Within PBE, a neutral missing zinc atom (site 1 of 4) in MgZn2O3 (space group Cm, No. 8) (supercell of 36 atoms) is found to have a net spin moment of the cell of 2 μB and a largest spin moment on one atom of 0.335 μB.
Within SevenNet-l3i5 (machine-learned potential), a neutral K vacancy in K2TiF6 (space group P-3) (27-atom cell, from the pure elements) is found to have a defect formation energy of 5.45 eV.